Compound & Symmetry & Method & CIE 1976 lightness & a* & Color parameter b* & C*$_{ab}$ \\
\hline
Zr4Co7Ge6 & Im-3m & DFT (r2SCAN) & 78 & -1 & 3 & 3 \\